Q: What does ωB97X-D3(BJ) give for the gas-phase reaction MoCp2 + C6H5OH → MoH(OC6H5)Cp2 (second reactant: a molecular model of a phenolic hydroxyl; surface modeled: an oxidised carbon mask, or a resist)?
A: The q_Hirshfeld(Mo) in the product is 0.49 e.